Calculated properties

Formula	Space group	Functional	Bulk modulus K [GPa]
orthorhombic Sr2Ga	Pnma, orthorhombic	r²SCAN+rVV10	20
alpha-ZnP2O6	-	r2SCAN	87
tetragonal Hf4PtAg	P4/mmm, tetragonal	r²SCAN+rVV10	143
rhombohedral Sr4PtO6	R-3c, rhombohedral	r2SCAN	105
monoclinic HfZr5N5	C2/m, monoclinic	PBEsol	238
monoclinic ZnC4N2H14Cl4	P2_1/c, monoclinic	r²SCAN+D4	24
orthorhombic Y4MgS2	Cmcm, orthorhombic	r²SCAN+rVV10	66
orthorhombic AsO2	Pnma, orthorhombic	r²SCAN+rVV10	44
tetragonal Fe2CoB2	P4/mbm, tetragonal	r2SCAN	243
rhombohedral SbAsTeSe2	R3m, rhombohedral	r²SCAN+D4	34
triclinic Zr7TaO16	P1, triclinic	r2SCAN	220
CuAu-ordered InAlAs2	P-4m2, tetragonal	r²SCAN+rVV10	69